{"compound": "Na3CeNp2Te6", "space_group": "C2/m, No. 12", "method": "r²SCAN+rVV10", "CBM effective mass [m_0]": 2.70}
{"compound": "Li2AgRuF8", "space_group": "Cmmm", "method": "r2SCAN meta-GGA", "CBM effective mass [m_0]": 1.40}
{"compound": "Nb(AsF6)F4", "space_group": "P-1", "method": "r²SCAN+rVV10", "CBM effective mass [m_0]": 11.00}
{"compound": "Ba2BiIrO6", "space_group": "P-1", "method": "r2SCAN meta-GGA", "CBM effective mass [m_0]": 2.50}
{"compound": "Ni2FeGeO6", "space_group": "P1", "method": "r²SCAN+U", "CBM effective mass [m_0]": 3.40}
{"compound": "Rb3LaSc2Se6", "space_group": "C2/m, No. 12", "method": "r²SCAN+rVV10", "CBM effective mass [m_0]": 0.77}
{"compound": "Ba2SbAt", "space_group": "R-3m, No. 166", "method": "r²SCAN+rVV10", "CBM effective mass [m_0]": 0.41}
{"compound": "Tl2Ag2ZrSe4", "space_group": "C2/m, No. 12", "method": "r²SCAN+rVV10", "CBM effective mass [m_0]": 0.51}
{"compound": "K3AlSb2", "space_group": "Ibam, No. 72", "method": "r²SCAN+rVV10", "CBM effective mass [m_0]": 0.50}
{"compound": "Gd3Fe4AmO12", "space_group": "Pm, No. 6", "method": "r²SCAN+U", "CBM effective mass [m_0]": 14.00}
{"compound": "MgV2O2(BO3)", "space_group": "Pbam, No. 55", "method": "r²SCAN+U", "CBM effective mass [m_0]": 5.70}
{"compound": "C14H12N4PbS2", "space_group": "Pc, No. 7", "method": "r²SCAN+rVV10", "CBM effective mass [m_0]": 5.00}
{"compound": "Fr2LiSmI6", "space_group": "Fm-3m", "method": "r²SCAN+rVV10", "CBM effective mass [m_0]": 1.20}
{"compound": "C13H14Cl2N4OZn", "space_group": "P2/c, No. 13", "method": "r²SCAN+rVV10", "CBM effective mass [m_0]": 4.60}
{"compound": "Tb2GeBr2", "space_group": "P-3m1", "method": "r²SCAN+rVV10", "CBM effective mass [m_0]": 0.29}
{"compound": "La2CoF8", "space_group": "C2/m, No. 12", "method": "r²SCAN+U", "CBM effective mass [m_0]": 27.00}
{"compound": "Cs3GaO3", "space_group": "C2/m", "method": "r2SCAN meta-GGA", "CBM effective mass [m_0]": 0.43}
{"compound": "BeZnGe2As4", "space_group": "I-4, No. 82", "method": "r2SCAN meta-GGA", "CBM effective mass [m_0]": 0.24}
{"compound": "Ra2NiN2", "space_group": "I4/mmm, No. 139", "method": "r2SCAN meta-GGA", "CBM effective mass [m_0]": 0.56}
{"compound": "Li2CuBr4", "space_group": "C2/m", "method": "r2SCAN meta-GGA", "CBM effective mass [m_0]": 11.00}
{"compound": "Sr3Pm2UP6", "space_group": "C2/m, No. 12", "method": "r²SCAN+rVV10", "CBM effective mass [m_0]": 7.70}
{"compound": "BiCmTe3", "space_group": "R3m", "method": "r²SCAN+rVV10", "CBM effective mass [m_0]": 0.90}
{"compound": "C6H8CdI2N4", "space_group": "C2/c, No. 15", "method": "r²SCAN+rVV10", "CBM effective mass [m_0]": 2.10}
{"compound": "KCuPd2F8", "space_group": "P-1, No. 2", "method": "r2SCAN meta-GGA", "CBM effective mass [m_0]": 9.20}